First-principles data

| compound | symmetry | system | method | remark | result |
|---|---|---|---|---|---|
| amorphous In-Ga-Zn oxide (In:Ga:Zn = 3:1:2) | - | In atom (bonded to 6 O; 3.46 Å from the defect) at interstitial H (charge -1; as H on metal; nearest metals Zn at 1.8 Å, In at 1.9 Å, Zn at 2.5 Å, In at 2.7 Å and Ga at 3.3 Å) | r2SCAN meta-GGA | not checked against measurements; a learned potential made the glass; usually not the lowest form at this charge; includes a lasting rearrangement of the glass; without the cell's charged background, about 0.2 eV higher per unit of positive charge; with the core hole its sign may differ | initial-state indium 1s core-electron binding energy minus its mean value in the film without defects 0.22 eV; initial-state In 1s core-level shift (CLS) from the same atom's binding energy in the pristine structure 0.01 eV |
| Bi2Nb3S6 | #193 | r2SCAN structure | LAK + Boltzmann transport with a constant mean free path | the same calculation in r2SCAN missed its lab check | low-field Hall coefficient R0 for H ∥ a at T = 295 K 8.83 ×10⁻¹⁰ m³/C; ordinary Hall coefficient R0 in the low-field limit (T = 295 K, H ∥ c, negative for electrons) 23.9 ×10⁻¹⁰ m³/C; ordinary Hall effect (OHE) coefficient averaged over orientations at 295 K (weak field, negative for electrons) 13.8 ×10⁻¹⁰ m³/C |
| RuB2-type osmium diboride | - | r2SCAN structure, axes a < c < b | HSE06 hybrid DFT | - | vF (Fermi-surface average) 8.03 ×10⁵ m/s |
| the gas-phase reaction RuBr3 + H2 → RuHBr2 + HBr | - | - | PBE0-D3(BJ) | not checked against measurements | reaction enthalpy change, ΔH_rxn (298 K) 34.2 kJ mol⁻¹; reaction entropy at 298 K and 1 bar 26 J/(mol K) |
| the gas-phase reaction SiMe3(SMe) → SiMe3 + SMe | - | - | PBE0-D3(BJ) | not checked against measurements | reaction enthalpy for bond cleavage at 298 K 362.3 kJ mol⁻¹; reaction entropy at 298 K and 1 bar 164 J/(mol K) |
| gallium monoarsenide (GaAs) | - | hydrogen replacing arsenic (H(As)), charge -2, H relaxed off the site, like an interstitial beside a vacancy, no free-carrier scattering, 1e20 defects/cm³ | PBEsol (partly with r2SCAN force constants) + T-matrix and Boltzmann transport | the same calculation in r2SCAN missed its lab check on dopants that give free carriers; the defect's scattering is probably a little low; may not be converged in the phonon mesh; from a small supercell, whose images affect the defect strongly; rough, as an atom is too loosely held to be harmonic; rough, as it relaxed to another structure than r2SCAN's; that move may be an artifact of one k-point; rough, as its distortion may be an artifact of one k-point | κL at 200 K 11.8 W m⁻¹ K⁻¹; κL at 400 K 8.43 W m⁻¹ K⁻¹; κL at 600 K 6.62 W m⁻¹ K⁻¹ |
| Hf0.5Zr0.5O2 in the polar orthorhombic Pca2_1 structure with Al replacing 6.25% and Ce replacing 3.12% of the cations, charge-balanced by vacancies on 1.56% of the O sites | - | stress-free, one quasi-random Zr15Hf14Al2CeO63 cell, uniform polarization reversal through the tetragonal structure | r2SCAN+rVV10 | the tetragonal structure is distorted | mean displacement of the anion sublattice relative to the cation sublattice 0.497 Å; Z* of an anion averaged over its travel -1.94 e |
| clean Si(001)-2×1 with rebonded SB steps | - | reaction Si3H8(g) → SiH(SiH3)2* + H* (dissociative adsorption) at the two atoms of the upper terrace's last dimer (bare Si and bare Si), 4.73 nm² cell | transition-state theory on RPBE//r2SCAN+rVV10 | r2SCAN+rVV10 missed its lab check on barriers; the steps were kept buckled, though a level form with spins is lower in some methods | log10 of the gas-surface reaction rate in s⁻¹ per free site at a reactant gas pressure of 1 Torr and 400 °C -1.3; log10 of the gas-surface reaction rate in s⁻¹ per free site at a reactant gas pressure of 1 Torr and 600 °C -0.8; log10 of the gas-surface reaction rate in s⁻¹ per free site at a reactant gas pressure of 1 Torr and 800 °C -0.4; log10 of the gas-surface reaction rate in s⁻¹ per free site at a reactant gas pressure of 1 Torr and 1000 °C -0.2 |